A 2D slab of ScTeI (Pmmn) (2 ML) was studied in DFT (LDA), where its hole mass (harmonic mean over directions) equals 0.215 m_e. Within rev-vdW-DF2, a sheet of ScSbS3 (P21/m) (2 layers) is found to have a hole mass (harmonic mean over directions) of 0.663 m_e. K₃Ag₅F₈ (Amm2) was studied in DFT-PBEsol, where its hole mass (harmonic mean over directions) equals 2.308 m_e. Within rMGGAC, LiMgH3 (R-3) (remark: doubtful) is found to have a hole mass (harmonic mean over directions) of 1.167 m_e. Cs₄Co₂Se₃SF₂ (Cm) was studied in DFT-HSE06 (remark: doubtful), where its hole mass (harmonic mean over directions) equals 1.339 m_e. Within GAM, NaAg₃ZrSeS₃ (R3m) is found to have a hole mass (harmonic mean over directions) of 0.872 m_e, a shear modulus (Hill average) of 10.25 GPa, a Young's modulus (Hill average) of 26.74 GPa, a highest zone-centre vibration of the computed cell of 336.7 cm⁻¹, an energy of mixing from NaAg3ZrSe4 and NaAg3ZrS4 in the P-43m structure of -0.715 meV/atom and a Poisson's ratio (Hill average) of 0.304. Within rVV10, a 2D slab of W₃Mo₂S₇Se₃ (Cm) (2 ML) is found to have a hole mass (harmonic mean over directions) of 1.134 m_e. Within DFT (LDA), chalcopyrite MgSnSb₂ (remark: doubtful: the gap is so narrow that the bands may be inverted) is found to have a hole mass (harmonic mean over directions) of 0.063 m_e.